DFT results

At the the study of a defect in HSE06 (with r2SCAN+rVV10's lattice and size correction) level, a Cu-for-Cd substitution (Cu_Cd) in MgCd2ZnSe4 (I-4, no. 82) shows a HSE06 acceptor ionisation energy of the defect, measured from the top of the valence band of 0.80 eV and a deepest defect transition level measured from the nearer of the VBM and CBM (HSE06) of 0.80 eV.
At the G0W0 with spin-orbit coupling level, CrZr24W7N48 (Cm, no. 8) shows a calculated E_gap of 2.5 eV.
According to r2SCAN0, Ca8Pt7VF48 (R-3, no. 148) has a calculated E_gap of 4.8 eV.
At the r2SCAN level, AuGaTe (P-3m1, no. 164) shows a magnetic moment per atom of 0.0 Bohr magnetons per atom.
At the r2SCAN+rVV10 level, Ga7BN8 (Cm, no. 8) shows a bulk modulus of 213 GPa.
According to r2SCAN, L10 FePd (P4/mmm, no. 123) has an average volume per atom of 14 Å3/atom.
At the HSE06 level, Zn3Mo2O9 (P2_1/m, no. 11) shows a magnetic moment per atom of 0.0 Bohr magnetons per atom.
At the r2SCAN level, Nb26Ag (Im-3m, no. 229) (non-spin-polarized) shows an average volume per atom of 18 Å3/atom.
At the the study of a defect (r2SCAN+rVV10, against HSE06's band edges) level, a H interstitial defect (H_i) in BiSeCl (Pnma, no. 62) shows an E_form (mid-gap Fermi level, growth conditions favoring the defect) of 0.97 eV.
According to r2SCAN+rVV10, Rb2TaNiS4 (C2/c, no. 15) has a shear modulus of elasticity of 11 GPa and a modulus of elasticity of 28 GPa.
At the r2SCAN+rVV10, averaged at 300 K level, Zn2SnO4 (P4_122, no. 91) shows a ⟨mh*⟩ of 3.39 m0.
At the r2SCAN level, DyRhSb (Pnma) shows a shear modulus of elasticity of 45 GPa and a modulus of elasticity of 119 GPa.
At the r2SCAN level, Zr3TiN4 (R-3m) shows a magnetic moment per atom of 0.0 Bohr magnetons per atom.
According to r2SCAN+rVV10, zinc-blende Ge0.5Si0.5 (remark: no self-trapped carrier was found) has a stabilisation energy of the self-trapped hole relative to the delocalised hole of 0.00 eV.
According to RPBE, Mn3Co4Ge (Im-3m, no. 229) (remark: on (110)) has a zero-charge potential calculated with the RPBE functional of -0.35 V and an EDL capacitance calculated with the RPBE functional of 20.1 μF/cm².
According to r2SCAN, TiCu3Al2 (P-3m1, no. 164) has an rms Fermi velocity of 4.71 10⁵ m/s, an ωp,a of 4.29 eV, an unscreened plasma frequency along b of 4.29 eV and a plasma frequency along the c axis of 6.17 eV.
According to r2SCAN, La3Cu4 (Cmcm, no. 63) has a magnetic moment per atom of 0.0 Bohr magnetons per atom.
According to r2SCAN+rVV10, CaCo2Si3 (I4/mmm, no. 139) has a shear modulus of elasticity of 70 GPa and a modulus of elasticity of 178 GPa.
According to the study of a defect (r2SCAN, against HSE06's band edges), a Na interstitial defect (Na_i) in Ca3Si2O7 (P2_1/c, no. 14) has an E_form (mid-gap Fermi level, growth conditions favoring the defect) of -0.07 eV and a midgap interstitial formation energy E_form relative to the elemental phase of -0.73 eV.
At the PBEsol level, TiV2 (I4/mmm, no. 139) shows an average volume per atom of 14 Å3/atom.
At the r2SCAN level, Fe2CoB2 (P4/mbm, no. 127) shows a ΔE for the lowest-energy site swap of two unlike atoms of 0.17 eV.
At the r2SCAN level, the Ni6Zn5Al(001) surface (C2/m, no. 12) shows a CO adsorption energy using the regularized-restored SCAN (r²SCAN) functional of -1.70 eV.
At the r2SCAN level, ScMn4Al8 (I4/mmm) shows a shear modulus of elasticity of 85 GPa and a modulus of elasticity of 197 GPa.
According to r2SCAN, KV3O7 (C2/m, no. 12) has a shear modulus of elasticity of 42 GPa and a modulus of elasticity of 105 GPa.